Simulation summary

LaMgZnGa₂ (I4̄m2)
functional: r2SCAN
ρλ along the worst axis: 25.3 ×10⁻¹⁶ Ω m²

HfZrP₂S₂ (Imm2)
functional: r2SCAN
ρλ along the worst axis: 251 ×10⁻¹⁶ Ω m²

La₂IrSn (Cmcm)
functional: r2SCAN
ρλ along the worst axis: 47.2 ×10⁻¹⁶ Ω m²

Ba₂CdAl₇ (P4̄m2)
functional: r2SCAN
ρλ along the worst axis: 102 ×10⁻¹⁶ Ω m²

LuNi₄As₂ (P4₂/mnm)
functional: r2SCAN
ρλ along the worst axis: 23.8 ×10⁻¹⁶ Ω m²

NiCu (P63/mmc)
functional: r2SCAN
ρλ along the worst axis: 10.9 ×10⁻¹⁶ Ω m²

RuCuAl2 (P4/mmm)
functional: r2SCAN
ρλ along the worst axis: 13.3 ×10⁻¹⁶ Ω m²

Sc₈Sn₂Te (C2/m)
functional: r2SCAN
ρλ along the worst axis: 99.4 ×10⁻¹⁶ Ω m²

SrIr2GaSn (P4/nmm)
functional: r2SCAN
ρλ along the worst axis: 29.0 ×10⁻¹⁶ Ω m²

CaMg₅Au₆ (P2/m)
functional: r2SCAN
ρλ along the worst axis: 11.9 ×10⁻¹⁶ Ω m²

LaIn₃ (I4/mmm)
functional: r2SCAN
ρλ along the worst axis: 16.6 ×10⁻¹⁶ Ω m²

La₂Mg₄CuAg (Amm2)
functional: r2SCAN
ρλ along the worst axis: 23.3 ×10⁻¹⁶ Ω m²

La3Ir7Ga2 (R-3m)
functional: r2SCAN
ρλ along the worst axis: 31.3 ×10⁻¹⁶ Ω m²

La₂Pd₃AgSi₄ (P4̄m2)
functional: r2SCAN
ρλ along the worst axis: 23.5 ×10⁻¹⁶ Ω m²

Mg₄IrSn (P1̄)
functional: r2SCAN
ρλ along the worst axis: 46.2 ×10⁻¹⁶ Ω m²

Hf3B2Bi (P63/mmc)
functional: r2SCAN
ρλ along the worst axis: 32.3 ×10⁻¹⁶ Ω m²

LaY₂Ga (P4/mmm)
functional: r2SCAN
ρλ along the worst axis: 124 ×10⁻¹⁶ Ω m²

Sr₂Ag₃ZnGa₄ (P4̄m2)
functional: r2SCAN
ρλ along the worst axis: 26.0 ×10⁻¹⁶ Ω m²

MgAu3 (I4/mmm)
functional: r2SCAN
ρλ along the worst axis: 17.9 ×10⁻¹⁶ Ω m²

Ba₃RhAu₂ (Pnma)
functional: r2SCAN
ρλ along the worst axis: 52.7 ×10⁻¹⁶ Ω m²

NiCuZnAl (P4mm)
functional: r2SCAN
ρλ along the worst axis: 8.22 ×10⁻¹⁶ Ω m²

MgTi5Ir6 (Immm)
functional: r2SCAN
ρλ along the worst axis: 25.4 ×10⁻¹⁶ Ω m²

Ir₂ZnIn₄ (R3̄m)
functional: r2SCAN
ρλ along the worst axis: 16.8 ×10⁻¹⁶ Ω m²

La₄PtAgAu₂ (R3̄m)
functional: r2SCAN
ρλ along the worst axis: 14.8 ×10⁻¹⁶ Ω m²